DFT results

Compound & Space group & Functional & Remark & Mixing energy relative to FePd$_3$Cu and FePd$_3$Ag in the C2/m structure [meV/atom] \\
\hline
Fe2Pd6CuAg & Cm & DFT-PBEsol & doubtful: the cell and its end members may not have kept one structure & 14.95 \\